Calculated properties

The band of the Si-O stretch of O bonded to Hf and Si (mixed with the Hf-O stretch of O bonded to Hf and Si; one mode per cell) at the reacting site before the step Hf-O-H* + ZrCl4 → Hf-O-ZrCl3* + HCl (earlier: HfCl4 binds at O-H and loses Cl as HCl, then H2O replaces the grafted group's Cl with OH, releasing HCl (three times)) on Q³ α-cristobalite SiO2(101) surface (4.9 SiOH nm⁻²) (in-plane cell area of 1.6 nm²) was studied in rev-vdW-DF2 (remark: not checked against measurements), where its I_IR per cell (E ⊥ surface) equals 470 km/mol.